| Formula | Symmetry | System | Method | Calculated band gap E$_{g}$ [eV] |
|---|---|---|---|---|
| SnHg2Zn3Se6 | C2 | - | v2-sregTM | 0.0 |
| C$_{6}$H$_{18}$Cl$_{4}$P$_{2}$Si | P2$_{1}$/c | 2 GPa | r2SCAN+rVV10 | 4.9 |
| PbGe$_{3}$O$_{8}$ | C2/m | uniaxial strain ∥ [010]: -0.8% | HSE06@PBE | 2.2 |
| Os4O5 | Cmcm | on the lattice of Fe4O5 | HSE06 | 0.0 |